Computed values

| formula | space group | system | method | remark | result |
|---|---|---|---|---|---|
| Na2GeTeO6 | P-31c, no. 163 | (11-24) facet, terminated by NaO over GeTeO4, from the bulk band edges | HSE06 hybrid DFT | - | E_vac − E_VBM 7.33 eV |
| Ca3AlN3 | P21/c, no. 14 | Mg_Al | HSE06 hybrid DFT | - | charge-state transition level (1−/0) referenced to the VBM 0.62 eV; charge-state transition level (1−/0) under the CBM 3.02 eV |
| ordered Cd0.25Zn0.75Se | P-43m, no. 215 | Se_Cd | r2SCAN with HSE06 band edges | further charges may be stable | E_ZPL (electron capture, initial charge +1) 1.44 eV; Franck–Condon relaxation energy on electron trapping by the +1 charge state 0.55 eV; mean phonon energy Eph for capture of an electron by the +1 charge state 21 meV; classical barrier for nonradiative electron capture in the +1 charge state 0.35 eV; emission maximum assuming radiative electron capture by a center of charge +1 0.88 eV; emission linewidth at 300 K for electron capture by the +1 charge state 0.41 eV |
| Bi7Ta3O18 | P1, no. 1 | Sn_Bi, Wyckoff position 1a (0.9, 0.7, 0.41) | r2SCAN with HSE06 band edges | - | charge-state transition level (1−/1+) referenced to the VBM 1.67 eV; charge-state transition level (1−/1+) under the CBM 2.00 eV |
| YSc3O6 | Ia-3, no. 206 | Va_O, Δμ at the growth limit of lowest defect ΔHf | r2SCAN with HSE06 band edges | further charges may be stable | defect formation energy at the valence band maximum (q = +2) -6.78 eV; defect formation energy at the valence band maximum (q = +1) -3.56 eV; defect formation energy at the valence band maximum (q = 0) 0.49 eV |
| BaZnO2 | P3121, no. 152 | Al_Zn, Δμ at the growth limit of lowest defect ΔHf | r2SCAN with HSE06 band edges | - | defect formation energy at the valence band maximum (q = +1) -2.53 eV; defect formation energy at the valence band maximum (q = 0) 1.38 eV |
| ordered Cd0.5Zn0.5Te | Cm, no. 8 | - | r2SCAN+rVV10 with HSE06 band edges | - | Fermi-level limit for hole doping measured upward from the top of the valence band -0.45 eV; n-type doping limit (E_CBM − EF) 0.10 eV |
| CuGePS | R3m, no. 160 | P_S | r2SCAN with HSE06 band edges | - | number of unpaired electrons (q = 0) 1; number of unpaired electrons (q = -1) 0.00 |